First-principles data

According to r2SCAN+rVV10, the band of the Si-H stretch of SiH bonded to three Si (3 modes per cell) beside the reacting site before the step SiHCl3(g) → SiCl3* + H* (at two bonded surface atoms (bare Si and bare Si)) on Si(110) slab with H atoms on the remaining surface sites (slab model with a cell area of 1.3 nm²) has a harmonic wavenumber of the band's lowest mode of 2132 cm-1 and a harmonic wavenumber of the band's highest mode of 2142 cm-1. At the rev-vdW-DF2 level, an ordered monolayer of the alcohol C18H38O (R-OH → RO* + ½ H2, R = octadecyl) on clean RuAl(110) surface (3.99 molecules per square nanometre, with 1 in the computational cell) (remark: this kind of calculation missed its lab check; r2SCAN+rVV10's magnetism here may be an artefact; such changes were mostly too negative) shows a change in work function on coating of -1.92 eV.